Within PBEsol, tetragonal TaRu2Co (P4/mmm, no. 123) is found to have a lowest optical phonon at the zone centre (negative if imaginary) of 127.2 cm⁻¹.